When aluminum (110) surface, bare before adsorption, with 6.7 × 10¹⁴ O atoms/cm² adsorbed (in-plane supercell area: 0.90 nm2) is calculated with RPBE//r²SCAN+rVV10 (remark: a rebuilt layer, which a real surface needn't reach; r2SCAN+rVV10 missed its lab check on level shifts), the WF is 4.37 eV and the change in work function from the unmodified surface is 0.35 eV.

We ran hybrid DFT (HSE06) on S on O's site in InGaZnO4 in P2/m (Ga and Zn ordered in rows, charge +1, spin 1/2, on the O site with 2 Ga and 2 Zn at a mean 2.03 Å, about Cs symmetry, nucleus: In with 6 O at 2.12 to 2.26 Å, 3.38 Å from the atom with the most spin) (remark: this charge is never the stable one) and found that its NQCC of ¹¹⁵In is 168 MHz, its quadrupolar asymmetry parameter η$_Q$ is 0.86, its net spin within the atom's Voronoi cell is -0.002 electrons, its N$_s$↑ − N$_s$↓ in the atom's PAW sphere is -0.001 electrons and its l = 1 component of the spin population in the atom's PAW sphere is -0.002 electrons.

We ran DFT-PBEsol on the band of the O-H stretch of OH bonded to Si (one mode per cell) at the reacting site after the step O-H* + Hf(OMe)4 → O-Hf(OMe)3* + MeOH on α-cristobalite SiO2(101) with 4.9 single silanols per nm² (1.6 nm² cell) (remark: not checked against measurements; the product may have lower forms) and found that its IR band intensity per simulation cell (electric field along the surface normal) is 6.8 km/mol.

We ran ωB97M-V without VV10//ωB97X-D3(BJ) on gaseous Ge(OH)4 (name: tetrahydroxygermane) and found that its molecular dipole moment is 0.05 D.